DFT results

monoclinic HfO2, V_O–Ca_Hf complex, on the O site with 3 Hf neighbours at a mean 2.08 Å, net spin 0 μB at charge +2 and 1 μB at charge +1, in a metastable form at charge +1 / DD-r²SCAN (remark: one charge is never the lowest (negative U); the host also self-traps holes; such barriers missed their lab check, and real ones can be far lower) / classical thermal barrier for hole capture from the 1D configuration-coordinate model, starting charge state +1 2.17 eV / Eb (Marcus), hole capture, q = +1 1.98 eV
InGaZnO4 [P2/m], Sn_In–Li_Zn complex, with its cations ordered, on the In site with 6 O neighbours at a mean 2.19 Å, net spin 2 μB at charge +2 and 1 μB at charge +1 / DD-r²SCAN (remark: the pair isn't bound at some charges; from an extrapolated curve; such barriers missed their lab check, and real ones can be far lower) / classical electron capture barrier at charge +2 from the configuration coordinate diagram 0.83 eV / nonradiative electron capture barrier in the Marcus approximation, charge state +2 before capture 1.12 eV / classical thermal barrier for hole capture from the 1D configuration-coordinate model, starting charge state +1 0.07 eV / Eb (Marcus), hole capture, q = +1 0.08 eV
CuInP2S6-type monolayer of CuSbP2Se6, relaxed from a polar start, dipole pointing up / DFT (PBEsol) (remark: not checked against measurements; another form is lower than the polar one) / lattice const. 6.449 Å / thickness between the outermost atomic planes 3.49 Å / 2D sheet polarization normal to the plane (positive toward the top) 3.13 pC/m / electrostatic potential difference (top vacuum minus bottom vacuum) 0.354 V
amorphous In-Zn oxide (In:Zn = 5:1), O atom (bonded to 3 In at 2.00 to 2.12 Å), defect-free, quenched sample 5 / HSE06 on r²SCAN geometries (remark: such values missed their lab check; a learned potential made the glass) / ¹⁷O C_Q 5.65 MHz